## BiDy2K3Te6 in C2/m
r2SCAN+rVV10 results
electron density of states mass: 1.7 m_e
effective density of conduction states at 300 K: 5.4e+19 per cm³
distance to the next conduction band: 0.10 eV
hole mass: 1.8 m_e
hole density of states mass: 3.6 m_e
effective density of valence states at 300 K: 1.7e+20 per cm³

## IrMgO6Ta in P42nm
r²SCAN results
electron density of states mass: 10 m_e
effective density of conduction states at 300 K: 8.2e+20 per cm³
distance to the next conduction band of its spin: 0.00 eV
hole mass: 6.3 m_e
hole density of states mass: 10 m_e
effective density of valence states at 300 K: 8.1e+20 per cm³

## K7S6U in R3
r2SCAN+rVV10 results
electron density of states mass: 5.5 m_e
effective density of conduction states at 300 K: 3.2e+20 per cm³
distance to the next conduction band of its spin: 0.03 eV
hole density of states mass: 20 m_e
effective density of valence states at 300 K: 2.2e+21 per cm³
distance to the next valence band of its spin: 0.37 eV

## K2LaCeTe4 in P2/m
r2SCAN+rVV10 results
electron density of states mass: 15 m_e
effective density of conduction states at 300 K: 1.5e+21 per cm³
distance to the next conduction band of its spin: 0.00 eV
hole density of states mass: 25 m_e
effective density of valence states at 300 K: 3.1e+21 per cm³
distance to the next valence band of its spin: 0.80 eV